DFT results

With r2SCAN+U, we obtain for Rb2Ni2(SO4)3 langbeinite a lowest antisite pair formation energy of 1.89 eV.
With r2SCAN, we obtain for Ca3SbN (P63/mmc, no. 194) a lowest antisite pair formation energy of 7.41 eV.
With r2SCAN, we obtain for ScCuSb (R3m) (elements: metals) (remark: another defect is cheaper) a lowest antisite pair formation energy of 3.10 eV.
Calculations on Lu2Ni17 (P63/mmc, no. 194) (elements: metals) with r2SCAN (remark: another defect is cheaper) yield a lowest antisite pair formation energy of 2.50 eV.
Calculations on ordered CdTe0.5Se0.5 (Cmmm, no. 65) with HSE06 (remark: another defect is cheaper) yield a lowest antisite pair formation energy of 4.37 eV.
Calculations on MnGa3 (P42/mnm, no. 136) with r2SCAN yield a lowest antisite pair formation energy of 1.74 eV.
Calculations on Mn2Fe5OF2 (P2/m, no. 10) (elements: metals) with r2SCAN yield a lowest antisite pair formation energy of -2.34 eV.
With r2SCAN, we obtain for Fe6Ga2BC (R-3m, no. 166) (elements: metals) a lowest antisite pair formation energy of 2.22 eV.
With r2SCAN+rVV10, we obtain for AgRhS2 (R-3m, no. 166) (elements: metals) a lowest antisite pair formation energy of 3.69 eV.
With r2SCAN+rVV10, we obtain for NaZnAs (P4/nmm) (elements: metals) a lowest antisite pair formation energy of 2.00 eV.
Calculations on CaBi2O5 (Pbca, no. 61) with r2SCAN yield a lowest antisite pair formation energy of 0.83 eV.
Calculations on SrMgGe (P4/nmm) (elements: metals) with r2SCAN yield a lowest antisite pair formation energy of 2.39 eV.
With r2SCAN, we obtain for Rb2Zn2HfS5 (Cmcm) (elements: metals) a lowest antisite pair formation energy of 1.29 eV.
Calculations on GdTiNbO6 (gadolinium titanium niobate) (Pna21, no. 33) (elements: metals) with r2SCAN yield a lowest antisite pair formation energy of 0.20 eV.
Calculations on Y3Ir3Al (Cmcm, no. 63) (elements: metals) with r2SCAN yield a lowest antisite pair formation energy of 1.75 eV.
Calculations on CdIr2Se4 (Fd-3m, no. 227) (elements: metals) with r2SCAN yield a lowest antisite pair formation energy of 2.62 eV.
With r2SCAN, we obtain for Na2IrN (P3112) (elements: metals) a lowest antisite pair formation energy of 2.26 eV.
Calculations on MgRh2Si (Fm-3m, no. 225) (elements: metals) with r2SCAN+rVV10 yield a lowest antisite pair formation energy of 0.28 eV.
Calculations on PmAl3 (R-3m, no. 166) (elements: metals) with r2SCAN yield a lowest antisite pair formation energy of 3.24 eV.
Calculations on HfIrSi (Pnma, no. 62) (elements: metals) with r2SCAN yield a lowest antisite pair formation energy of 2.45 eV.
With r2SCAN, we obtain for ScPd7 (Fm-3m, no. 225) (elements: metals) a lowest antisite pair formation energy of 0.15 eV.
Calculations on SrRuSi (P4/nmm, no. 129) (elements: metals) with r2SCAN+rVV10 yield a lowest antisite pair formation energy of 4.16 eV.
Calculations on AgZnInO3 (R3m, no. 160) (elements: metals) with r2SCAN yield a lowest antisite pair formation energy of 0.98 eV.
Calculations on Sr2Bi (I4/mmm, no. 139) (elements: metals) with r2SCAN yield a lowest antisite pair formation energy of 3.46 eV.
With r2SCAN, we obtain for half-Heusler TiPtGe (F-43m) (elements: metals) a lowest antisite pair formation energy of 3.80 eV.
Calculations on FeSi-type ruthenium monosilicide (elements: metals) with r2SCANh yield a lowest antisite pair formation energy of 3.04 eV.
Calculations on CsCuThSe3 (Cmcm) (elements: metals) with HSE06 (remark: another defect is cheaper) yield a lowest antisite pair formation energy of 2.54 eV.
With r2SCAN+rVV10, we obtain for Cs3Sc3Te2Se4 (P-3m1, no. 164) (elements: metals) a lowest antisite pair formation energy of 3.56 eV.
With r2SCAN, we obtain for Ru2ZrPb (Fm-3m, no. 225) (elements: metals) a lowest antisite pair formation energy of 1.51 eV.
With HSE06, we obtain for ZnAu2GeO4 (I-42d, no. 122) (elements: metals) a lowest antisite pair formation energy of 2.05 eV.
With r2SCAN, we obtain for ScPtAs (F-43m, no. 216) (elements: metals) a lowest antisite pair formation energy of 4.18 eV.
With r2SCAN+rVV10, we obtain for 2H-WTe2 (P63/mmc) (elements: metals) a lowest antisite pair formation energy of 6.13 eV.